Within rev-vdW-DF2, an ordered monolayer of the carboxylic acid C11H5F17O2 (R-COOH → RCOO* + ½ H2, R = 1H,1H,2H,2H-perfluorodecyl) on (0001) face of bare cobalt (areal density 3.17 nm⁻², 1-molecule supercell) (remark: not checked against measurements) is found to have a monolayer formation energy per molecule from the uncoated substrate and the vapor (negative values favorable) of -1.63 eV, an area-normalised energy of reaction between the uncoated substrate and the vapour (negative when exothermic) of -5.2 eV/nm² and a φ (uncoated substrate) of 5.23 eV.
Within r2SCAN on HSE06 geometries, the F$_\text{i}$-Ga$_\text{Si}$ complex in 4H-SiC (4H, charge state -1, S = 1/2, Si(h) site, approx. C1 symmetry) (remark: this charge is never the stable one) is found to have a combined contribution of all carbon atoms to the net spin magnetisation of 0.86 electrons, a combined contribution of all fluorine atoms to the net spin magnetisation of 0.06 electrons, a combined contribution of all gallium atoms to the net spin magnetisation of 0.04 electrons and a combined contribution of all silicon atoms to the net spin magnetisation of 0.04 electrons.
Interstitial Pt in zinc-blende BP in F-43m (in the growth that favours it most, with chemical potentials relative to the elements of -0.97 eV for Pt) was studied in r2SCAN with HSE06 band edges (remark: a lower state may be missing; an unsure finite-size correction; not checked against measurements), where its defect formation energy ΔH$_D$,q (q = +2, E$_F$ = E$_V$) equals 6.92 eV.
Within DFT (r2SCAN), an O atom (bonded to 1 In, 1 Ga and 2 Zn; 3.15 Å from the defect) at an O vacancy holding one H (charge -1; as H on metal; the missing O was bonded to 2 In and 1 Ga; nearest metals In at 1.9 Å, Ga at 1.9 Å, In at 2.4 Å, Zn at 2.6 Å and Zn at 3.3 Å) in amorphous phase of In-Ga-Zn-O with 2:1:3 cation stoichiometry (remark: such values missed their lab check; a learned potential made the glass; it may ionize in a larger cell; metals trap two of the electrons, and in HSE06 such forms are almost never as stable as charge +1) is found to have a ¹⁷O quadrupole coupling constant (C_Q) of -2.87 MHz and an asymmetry η$_Q$ of the quadrupole coupling tensor of 0.68.
Within PBEsol on HSE06 geometries, the Zr$_\text{Al}$-Zn$_\text{Al}$ complex in wurtzite AlN in P6$_3$mc (charge -1, spin 1/2, about Cs symmetry, nucleus: Al with 4 N at 1.82 to 1.90 Å, 3.14 Å from the atom with the most spin, mean of 2 alike) (remark: the isotropic part lacks core polarization) is found to have a ²⁷Al Fermi contact coupling A$_{iso}$ of 3.97 MHz and a ²⁷Al dipolar hyperfine coupling b (A$_∥$ = a$_{iso}$ + 2b) of 0.97 MHz.
Within PBEsol ΔSCF on r2SCAN+rVV10 geometries, an N atom (in C10H31N5Ta; bonded to 2 C and Ta, and to Ga of the surface) of reacted Ta(NMe2)5 (turned into C10H31N5Ta (with H from the slab, on Ga and O)) on non-crystalline InGaZnO$_4$ carrying 6.9 OH per nm² of surface (adsorbed at a surface density of 0.86 × 10¹⁴ per cm²) (remark: not checked against measurements; one small patch, and a learned potential made the glass; the surface is metastable, as it has a lower form; other products may be lower) is found to have a N 1s core-level shift vs. N bonded to 2 C and Ta in gas-phase Ta(NMe2)5, averaged over 5 such atoms of 0.46 eV.
Ti on Zr's site next to a vacancy of O in monoclinic ZrO2 in P21/c (charge +2, on the O site with 3 Zr at 2.05 to 2.16 Å, atom: Ti with 6 O at 1.89 to 2.27 Å, part of the defect) was studied in HSE06 ΔSCF on r2SCAN geometries (remark: such values missed their lab check, which had only other elements), where its Ti 2p core-level binding energy shift relative to substitutional Ti on the Zr site in charge state 0 equals 0.33 eV.
a single Pd adatom at a close-packed step of Pd(100) was studied in transition-state theory on r2SCAN+rVV10 with PBEsol's prefactor (remark: this method missed its lab check on barriers; the slab's magnetism may be an artefact; the prefactor is assumed, and may be tenfold off), where its k$_{ex}$,down per path (T = 25 °C) equals 0.0043 s⁻¹, its k$_{ex}$,down per path (T = 100 °C) equals 4.1 s⁻¹, its k$_{ex}$,down per path (T = 250 °C) equals 10000 s⁻¹ and its k$_{ex}$,down per path (T = 400 °C) equals 770000 s⁻¹.
the aqueous cleavage of the Si-C bond of SiF3-CH2SiH3 (a cluster model of SiC or SiCO) by H3PO4 (3 further explicit waters, etchant at 1 mol/L, associative path) was studied in ωB97M-V/SMD//B3LYP-D4 (remark: this method missed its lab check), where its ΔE$_{elec}$ of the reactant complex vs. separated reactants equals -29.0 kJ mol⁻¹, its electronic energy of the first transition state relative to the separated reactants (2 Si-O bonds form) equals 10.2 kJ/mol, its electronic energy of the adduct intermediate relative to the separated reactants equals -19.1 kJ mol⁻¹, its electronic energy of TS2 (Si-C bond cleavage and H transfer) relative to the separated reactants equals 85.4 kJ mol⁻¹ and its electronic energy ΔE of the product complex referenced to the free reactants equals -113.8 kJ mol⁻¹.
the AbBcBbA BcCaCcB → AbBcBbA CaAbAaC interlayer slide in parallel bilayer MoSi$_2$N$_4$ (under -2% biaxial strain, stacking listed bottom to top, anions in uppercase) was studied in DFT-LDA (remark: not checked against measurements), where its lattice const. (fixed to the 1L value at this strain) equals 2.821 Å, its Δ(V$_{vac}$,top − V$_{vac}$,bottom) equals -208.7 mV, its switchable 2D sheet polarization (half the size of the change in dipole per area normal to the plane) equals 0.924 pC/m, its interlayer sliding barrier equals 7.90 meV per unit cell, its activation energy per unit area for layer sliding equals 1.146 meV/Å^2 and its maximum interlayer shear stress equals 355 MPa.
Within hybrid DFT (HSE06), Rh$_\text{Hf}$ in ordered Hf$_{0.5}$Zr$_{0.5}$O$_2$ in Cmmm (remark: less sure for a partly filled d or f shell; the host's gap may be too narrow) is found to have a (+1/0) CTL above the VBM of 0.99 eV, a (+1/0) CTL below the CBM of 4.37 eV, a (0/-1) CTL above the VBM of 1.71 eV, a (0/-1) CTL below the CBM of 3.65 eV, a (-1/-2) CTL above the VBM of 3.88 eV and a (-1/-2) CTL below the CBM of 1.48 eV.
Within ωB97X-D3(BJ), the reactant complex of the gas-phase silylation Ru(CH2CHCH2)2(cod) + Si2H6 → Ru(CH2CHCH2)(SiH3)(cod) + SiH3CH2CHCH2 (singlet; cod: 1,5-cyclooctadiene) is found to have a length of the Ru–C bond that is cleaved in the reaction of 2.21 Å, a Mayer bond order of the Ru–C bond broken in the reaction of 1.75, a scissile Si–Si bond distance of 2.79 Å, a Mayer bond order of the Si-Si bond cleaved in the reaction of 0.26, a r_Ru–Si (bond formed during the reaction) of 2.44 Å and a Ru-Si Mayer bond order (bond formed by the reaction) of 0.75.